Simulation summary

Crystal; Space group; Functional; Frequency of the lowest Γ-point optical mode (negative values denote imaginary frequencies) [1/cm]
NiAuZn10; Imm2; PET-OMat-S (machine-learned potential); 59.03